Computed values

rutile-type manganese difluoride, (001) in-plane biaxial strain of +2.4% by MACE-MPA-0 (machine-learned potential) (remark: not the ground state) => lowest optical-branch frequency at the BZ center (negative for an imaginary mode) 79.49 cm⁻¹
Al1 In2 P3 in I$\bar{4}$m2, lattice parameters set to In$_{2}$AlAs$_{3}$ values by MACE-MPA-0 (machine-learned potential) => bulk modulus B$_{0}$ 46 GPa